First-principles data

B4C (Cm), Si at an interstitial site by HSE06 -> dNN(Si–C) at q = +4 1.83 angstrom, dNN(Si–C) at q = +2 1.91 angstrom, dNN(Si–B) at q = -1 1.83 angstrom